Computed values

compound; system; functional; remark; result
OH/NH-covered β-Si3N4(0001), with 6.0 OH nm⁻² and 6.0 NH nm⁻²; reaction O-H* + Mo(NtBu)2(NMe2)2 → O-Mo(NtBu)(NHtBu)(NMe2)2* (Mo(NtBu)2(NMe2)2 = bis(tert-butylimido)bis(dimethylamido)molybdenum), 1.50 nm² cell; r2SCAN+rVV10; the slab has a lower form; "dTS(H–N) of the bond formed in the reaction 1.20 Å; dTS(Mo–O) of the bond formed in the reaction 2.98 Å; dTS(O–H) of the bond cleaved in the reaction 1.34 Å; lower bound on the imaginary frequency of the transition state 717 cm⁻¹"
Al-terminated γ-TiAl(110) surface with one topmost-layer Al atom replaced by Ni; indices of the four-atom cell; rev-vdW-DF2; -; "height of the nickel atom over the uppermost atoms of the pristine surface -0.33 Å; Ni displacement from the ideal lattice site 0.33 Å; d_min(Ni–Al) 2.43 Å; d_min(Ni–Ti) 2.63 Å; net charge on nickel (Bader partitioning) -1.21 e; greatest distance moved by a host atom 0.11 Å"
Y-Ta co-doped m-Hf0.5Zr0.5O2 (P21/c), 6.25 cat% Y and 6.25 cat% Ta; stress-free, one quasi-random Hf14Zr14Y2Ta2O64 cell; r²SCAN; not checked against measurements; "shortest cell edge in the pseudocubic setting 5.143 Å; length of the middle pseudocubic axis 5.209 Å; pseudocubic long-axis length 5.321 Å"
amorphous oxide of In and Ga in the atomic ratio 1:2; "Ga atom (bonded to 5 O; to 4 O without the defect; 2.71 Å from the defect) at interstitial H (charge +1; as a hydroxyl; nearest metals Ga at 2.3 Å, In at 2.5 Å, In at 2.5 Å, Ga at 2.7 Å and Ga at 2.9 Å)"; HSE06 on r2SCAN geometries; "such values missed their lab check; a learned potential made the glass"; quadrupole interaction constant C_Q of the ⁷¹Ga nucleus -19.1 MHz